Calculated properties

1. HfO8Ti2V (space group No. 65), +1.6% biaxial strain in the (010) plane, other dimensions held: DFT (PBE) largest atomic spin magnetic moment 0.858 Bohr magnetons